| formula | space group | system | theory | result |
|---|---|---|---|---|
| SnSc2Te4 | R-3m | - | DFT (LDA) | formation enthalpy -0.93 eV per atom |
| trigonal MgCu3O4 | No. 156 | - | MACE-MPA-0 (machine-learned potential) | stiffness matrix element C44 19.59 GPa |
| monoclinic HfTiW2Si4 | No. 6 | - | LAK | average DOS within approximately ±0.2 eV of the Fermi level 0.529 states/eV per atom |
| monoclinic InAlO3 | No. 8 | +1.6% biaxial strain in the (010) plane | DFT (PBEsol) | V/N 11.4 Å^3/atom |